{"compound": "LaAg3Zn2", "space_group": "P6/mmm, #191", "method": "r²SCAN", "volume [Å³ per atom]": 20.0}
{"compound": "CsMoBr4", "space_group": "P2_1/c, #14", "method": "r²SCAN", "largest atomic moment [μB]": 2.15, "magnetisation [T]": 0.00, "lead of parallel spins over the best other order [meV per magnetic atom]": -4}
{"compound": "Ba3Si4P6", "space_group": "P2_1/m, #11", "method": "r²SCAN", "bulk modulus [GPa]": 55}
{"compound": "ordered Ba0.2Ca0.8Se", "space_group": "R-3m, #166", "method": "r²SCAN", "volume [Å³ per atom]": 28.1}
{"compound": "ordered ZnGa0.5Al0.5", "space_group": "P4/mmm, #123", "method": "r²SCAN", "volume [Å³ per atom]": 15.5}
{"compound": "Hg2AsI", "space_group": "I-42d, #122", "method": "HSE06+D3", "volume [Å³ per atom]": 33.0}
{"compound": "MnV5O12", "space_group": "C2, #5", "method": "r2SCAN+U", "lowest optical vibration at Γ [cm⁻¹]": 81}
{"compound": "GaVO4", "space_group": "Pa-3", "method": "r²SCAN", "remark": "without LO-TO splitting", "highest zone-center phonon [cm⁻¹]": 1041}